Calculated properties

| Compound | Theory | Remark | Reaction energy (each species adsorbed separately) [eV] |
|---|---|---|---|
| conversion of adsorbed MoF₆ and adsorbed aluminum into adsorbed MoF₅ and adsorbed AlF on Mo(110) | optB88-vdW//rev-vdW-DF2 | this method puts whole depositions too far uphill; an adsorbed state has a lower form, perhaps behind a barrier | -2.48 |